Simulation summary

Calculations on scheelite SrWO₄ with r2SCAN meta-GGA yield an a of 5.445 Å and a c of 11.94 Å. In experiments on it, a = 5.4 Å (tetragonal).
Calculations on the (10-10) surface of MgYAu2 (P63/mmc) (4.0 Å film) with r2SCAN+SOC yield a density of states within about 0.2 eV of the Fermi energy of 0.633 states/eV per atom.